gas-phase reaction CH3 → CH2 + H
functional: a collision-limit estimate on CCSD(T)//PBE0-D3(BJ) with Lindemann falloff
remark: not checked against measurements
log10 of an upper bound on the rate constant in s⁻¹ at 300 °C, in 100 Pa of N2: -30.3

gas-phase reaction Ir(cod)Cp → Ir(cyclo[CH2CH2CHCHCH2CHCHCH])Cp + H, cod: 1,5-cyclooctadiene
functional: a collision-limit estimate on PBE0-D3(BJ) with Lindemann falloff
remark: not checked against measurements
log10 of an upper bound on the rate constant in s⁻¹ at 300 °C, in 100 Pa of N2: -16.1

gas-phase reaction Ta(CH3O)5 → TaO(CH3O)4 + CH3
functional: a collision-limit estimate on ωB97M-V//PBE0-D3(BJ) with Lindemann falloff
remark: not checked against measurements
log10 of an upper bound on the rate constant in s⁻¹ at 300 °C, in 100 Pa of N2: -14.9

gas-phase reaction Ir(EtCp)(CO)2 → Ir(CO)2 + EtCp
functional: a collision-limit estimate on r2SCAN-D4//PBE0-D3(BJ) with Lindemann falloff
remark: not checked against measurements; spin-orbit coupling is treated only roughly
log10 of an upper bound on the rate constant in s⁻¹ at 300 °C, in 100 Pa of N2: -15.1

gas-phase reaction SiI2(CH3)2 → SiI(CH3)2 + I
functional: a collision-limit estimate on CCSD(T)//PBE0-D3(BJ) with Lindemann falloff
remark: not checked against measurements
log10 of an upper bound on the rate constant in s⁻¹ at 300 °C, in 100 Pa of N2: -11.7

gas-phase reaction Hf(CH3O)(MeCp)2(CH3) → Hf(CH3O)(MeCp)(CH3) + MeCp
functional: a collision-limit estimate on ωB97M-V//PBE0-D3(BJ) with Lindemann falloff
remark: not checked against measurements
log10 of an upper bound on the rate constant in s⁻¹ at 300 °C, in 100 Pa of N2: -14.1

the gas-phase reaction NbH3Cp2 → NbH2Cp2 + H
functional: a collision-limit estimate on r2SCAN-D4//PBE0-D3(BJ) with Lindemann falloff
remark: not checked against measurements
log10 of an upper bound on the rate constant in s⁻¹ at 300 °C, in 100 Pa of N2: -5.9

gas-phase reaction AlH2(CH3O) → AlH2 + CH3O
functional: a collision-limit estimate on ωB97M(2)//PBE0-D3(BJ) with Lindemann falloff
remark: not checked against measurements
log10 of an upper bound on the rate constant in s⁻¹ at 300 °C, in 100 Pa of N2: -26.3

gas-phase reaction SiCl3OCH(CH3)2 → SiCl3OCHCH3 + CH3
functional: a collision-limit estimate on PBE0-D3(BJ) with Lindemann falloff
remark: not checked against measurements
log10 of an upper bound on the rate constant in s⁻¹ at 300 °C, in 100 Pa of N2: -12.9

the gas-phase reaction TaCl4 → TaCl3 + Cl
functional: a collision-limit estimate on CCSD(T)//PBE0-D3(BJ) with Lindemann falloff
remark: not checked against measurements; a ground state's spin is unsure
log10 of an upper bound on the rate constant in s⁻¹ at 300 °C, in 100 Pa of N2: -21.1

gas-phase reaction RuOF4 → RuF4 + O
functional: a collision-limit estimate on ωB97M(2)//PBE0-D3(BJ) with Lindemann falloff
remark: not checked against measurements; the products need a change of spin
log10 of an upper bound on the rate constant in s⁻¹ at 300 °C, in 100 Pa of N2: -17.0

gas-phase reaction Ir(CH2CHCHCH2)Cp → IrCp + CH2CHCHCH2
functional: a collision-limit estimate on ωB97M-V//PBE0-D3(BJ) with Lindemann falloff
remark: not checked against measurements; the products need a change of spin
log10 of an upper bound on the rate constant in s⁻¹ at 300 °C, in 100 Pa of N2: -20.2

gas-phase reaction AlH2F → AlH2 + F
functional: a collision-limit estimate on ωB97M-V//PBE0-D3(BJ) with Lindemann falloff
remark: not checked against measurements
log10 of an upper bound on the rate constant in s⁻¹ at 300 °C, in 100 Pa of N2: -47.1

gas-phase reaction Al(CH3CH(CH2)CH3)2(CH3O) → Al(CH3CH(CH2)CH3)2 + CH3O
functional: a collision-limit estimate on r2SCAN-D4//PBE0-D3(BJ) with Lindemann falloff
remark: not checked against measurements
log10 of an upper bound on the rate constant in s⁻¹ at 300 °C, in 100 Pa of N2: -22.9

gas-phase reaction Al(CH3CH(CH2)CH3)2Br → Al(CH3CH(CH2)CH3)(CH3CHCH2)Br + CH3
functional: a collision-limit estimate on PBE0-D3(BJ) with Lindemann falloff
remark: not checked against measurements
log10 of an upper bound on the rate constant in s⁻¹ at 300 °C, in 100 Pa of N2: -9.0

gas-phase reaction ZnBr2 → ZnBr + Br
functional: a collision-limit estimate on CCSD(T)//PBE0-D3(BJ) with Lindemann falloff
remark: not checked against measurements
log10 of an upper bound on the rate constant in s⁻¹ at 300 °C, in 100 Pa of N2: -23.3

gas-phase reaction Pt(MeCp)(CH3)3 → Pt(MeCp)(CH3)2 + CH3
functional: a collision-limit estimate on ωB97M-V//PBE0-D3(BJ) with Lindemann falloff
remark: not checked against measurements
log10 of an upper bound on the rate constant in s⁻¹ at 300 °C, in 100 Pa of N2: -0.8

the gas-phase reaction Sc(Me-amd)3 → Sc(CH3NC(CH3)NCH2)(Me-amd)2 + H, Me-amd: N,N'-dimethylacetamidinate
functional: a collision-limit estimate on r2SCAN-D4//PBE0-D3(BJ) with Lindemann falloff
remark: not checked against measurements
log10 of an upper bound on the rate constant in s⁻¹ at 300 °C, in 100 Pa of N2: -14.3

the gas-phase reaction NiCp(NO) → NiCp + NO
functional: a collision-limit estimate on PBE0-D3(BJ) with Lindemann falloff
remark: not checked against measurements
log10 of an upper bound on the rate constant in s⁻¹ at 300 °C, in 100 Pa of N2: -5.0

gas-phase reaction Co(tmeda)Cl2 → Co(CH3N(CH2)CH2CH2N(CH3)CH3)Cl + HCl, tmeda: tetramethylethylenediamine
functional: transition-state theory on r2SCAN-D4//ωB97M-V with Lindemann falloff
remark: the same calculation in ωB97M-V missed its lab check on main-group rates; the saddle lies below the separated products; a ground state's spin is unsure; a bond opens before this saddle, over an unknown barrier
log10 of an upper bound on the rate constant in s⁻¹ at 300 °C, in 100 Pa of N2: -6.3

the gas-phase reaction Al(CH3)2Cl → Al(CH3)2 + Cl
functional: a collision-limit estimate on ωB97M-V//PBE0-D3(BJ) with Lindemann falloff
remark: not checked against measurements
log10 of an upper bound on the rate constant in s⁻¹ at 300 °C, in 100 Pa of N2: -31.4

gas-phase reaction Ti(CH3)Cl3 → Ti(CH3)Cl2 + Cl
functional: a collision-limit estimate on CCSD(T)//PBE0-D3(BJ) with Lindemann falloff
remark: not checked against measurements
log10 of an upper bound on the rate constant in s⁻¹ at 300 °C, in 100 Pa of N2: -20.1

gas-phase reaction Mo((CH3)3CN)2(N(CH3)2)2 → Mo(CH3C(CH3)N)((CH3)3CN)(N(CH3)2)2 + CH3
functional: a collision-limit estimate on ωB97M(2)//PBE0-D3(BJ) with Lindemann falloff
remark: not checked against measurements
log10 of an upper bound on the rate constant in s⁻¹ at 300 °C, in 100 Pa of N2: -6.3

gas-phase reaction cyclo[CH2CH2CH2CH2CHCH] → cyclo[CH2CH2CHCH2CHCH] + H
functional: a collision-limit estimate on r2SCAN-D4//PBE0-D3(BJ) with Lindemann falloff
remark: not checked against measurements
log10 of an upper bound on the rate constant in s⁻¹ at 300 °C, in 100 Pa of N2: -17.6